Simulation summary

| Crystal | System | Method | Remark | Initial-state gallium 1s core-electron binding energy minus its mean value in the film without defects [eV] | Defect-induced initial-state shift in the Ga 1s binding energy of the same atom [eV] |
|---|---|---|---|---|---|
| amorphous InGaZnO4 of low density (5.53 g/cm³) | Ga atom (bonded to 4 O; 3.51 Å from the defect) at an O vacancy (charge 0; the missing O was bonded to 1 In, 1 Ga and 2 Zn; nearest metals Ga at 1.6 Å, Zn at 1.8 Å, In at 2.2 Å, Zn at 2.6 Å and Ga at 3.5 Å) | DFT (r2SCAN) | not checked against measurements; a learned potential made the glass; with the core hole its sign may differ | 0.13 | -0.07 |